First-principles data

RPBE gives the (001) facet of Rh3PdBe3 intermetallic (I4mm, #107) a ΔE_N (RPBE) of -0.58 eV, a ΔE_O (RPBE) of 0.51 eV and a RPBE adsorption energy difference E_ads(N) − E_ads(O) of -1.09 eV.
RPBE predicts that the (001) facet of Mo2Os2Ir5Pt intermetallic (C2/m, #12) has a ΔE_N (RPBE) of -0.43 eV, a ΔE_O (RPBE) of 0.24 eV and a RPBE adsorption energy difference E_ads(N) − E_ads(O) of -0.67 eV.
RPBE predicts that UZr3C4 (P2/c) has a ΔE_N (RPBE) of -0.79 eV.
RPBE gives the (110) surface of BaPdSi (P213) a ΔE_N (RPBE) of -0.57 eV, a ΔE_ads(N2) at the RPBE level of -0.09 eV and a RPBE adsorption energy of N relative to that of N2 of -0.48 eV.
RPBE gives the (10-10) facet of Re3Co intermetallic (P6_3/mmc, #194) a ΔE_N (RPBE) of -0.87 eV.
RPBE predicts that the (10-10) facet of EuCo5 intermetallic (P6/mmm, #191) has a ΔE_N (RPBE) of -0.69 eV.
RPBE predicts that the (001) facet of yttrium thorium silicide YThSi2 (C2/c, #15) has a ΔE_N (RPBE) of -1.05 eV.
RPBE predicts that the (10-1) facet of yttrium rhodium selenide Y6RhSe5 (C2/m, #12) has a ΔE_N (RPBE) of -0.95 eV.
RPBE gives the (0001) facet of Sm2Os3Zn intermetallic (P6_3/mmc, #194) (slab: large) a ΔE_N (RPBE) of -1.14 eV, a ΔE_O (RPBE) of -0.61 eV and a RPBE adsorption energy difference E_ads(N) − E_ads(O) of -0.53 eV.
RPBE gives the (01-15) facet of lanthanum nickel sulfide La2Ni2S (R-3m, #166) (remark: relaxed again to a volume 8% larger than its try's) a ΔE_N (RPBE) of -0.94 eV.
RPBE predicts that Th4Ge3Bi(01-18) surface (R-3m, #166) has a ΔE_N (RPBE) of -0.95 eV.
RPBE gives the (112) facet of scandium platinum silicide Sc3Pt7Si4 (C2/m, #12) a ΔE_N (RPBE) of 0.05 eV.
RPBE gives the (0001) surface of RuRh2 (R-3m) a ΔE_N (RPBE) of -0.11 eV, a ΔE_O (RPBE) of 0.58 eV and a RPBE adsorption energy difference E_ads(N) − E_ads(O) of -0.69 eV.
RPBE predicts that the (010) facet of LiPr2Ni2 intermetallic (Cmmm, #65) has a ΔE_N (RPBE) of -0.72 eV.
RPBE predicts that the (001) facet of lanthanum cobalt arsenide LaCo2As2 (I4/mmm, #139) has a ΔE_N (RPBE) of 0.15 eV.
RPBE gives ScMn31Si8B12(001) surface (Pm, #6) a ΔE_N (RPBE) of -1.49 eV.
RPBE predicts that Nd2Sc2SnSiO(100) surface (C2/m, #12) has a ΔE_N (RPBE) of -0.89 eV.
RPBE predicts that the (0001) facet of Ca2Os3Zn intermetallic (P6_3/mmc, #194) (slab: large) (remark: relaxed again to a volume 9% larger than its try's) has a ΔE_N (RPBE) of -0.70 eV, a ΔE_O (RPBE) of -0.19 eV and a RPBE adsorption energy difference E_ads(N) − E_ads(O) of -0.51 eV.
RPBE gives ScNi3Cu2 intermetallic (R3m, #160) (slab: large) (remark: +0.19 eV on another face) a ΔE_N (RPBE) of -0.49 eV.
RPBE gives the (11-21) facet of NdNiIn intermetallic (P-62m, #189) a ΔE_N (RPBE) of -0.67 eV.
RPBE gives the (01-12) facet of yttrium scandium selenide YScSe2 (R3m, #160) a ΔE_N (RPBE) of -1.16 eV.
RPBE predicts that the (010) facet of yttrium nickel copper germanide Y6NiCuGe4 (P2/c, #13) has a ΔE_N (RPBE) of -1.28 eV.
RPBE gives the (102) facet of gallium aluminum antimonide GaAl3Sb4 (I-42m, #121) a ΔE_N (RPBE) of 0.67 eV.
RPBE predicts that A15 Mo3Ge(110) surface (slab: large) has a ΔE_N (RPBE) of -0.87 eV, a ΔE_O (RPBE) of -0.72 eV and a RPBE adsorption energy difference E_ads(N) − E_ads(O) of -0.15 eV.
RPBE predicts that NiAs-type titanium arsenide(10-10) surface has a ΔE_N (RPBE) of -0.73 eV.
RPBE gives the (0001) facet of ruthenium iridium boride Ru2Ir3B3 (P6_3/mmc, #194) (slab: large) a ΔE_N (RPBE) of -0.94 eV, a ΔE_O (RPBE) of 0.19 eV and a RPBE adsorption energy difference E_ads(N) − E_ads(O) of -1.13 eV.
RPBE predicts that the (001) surface of Y2GeSi (P21/m) has a ΔE_N (RPBE) of -0.71 eV.
RPBE gives the (201) surface of TiV2O4 (Cmmm) a ΔE_N (RPBE) of 0.15 eV.
RPBE predicts that the (201) facet of scandium tantalum nitride Sc3TaN4 (Cmmm, #65) has a ΔE_N (RPBE) of 0.99 eV.
RPBE predicts that the (110) facet of Fe8Ga intermetallic (I4/mmm, #139) has a ΔE_N (RPBE) of -0.78 eV.
RPBE gives Tb3IrTe2 (C2/m) a ΔE_N (RPBE) of -0.90 eV.
RPBE predicts that Eu4As2O(103) surface (I4/mmm, #139) has a ΔE_N (RPBE) of 0.43 eV.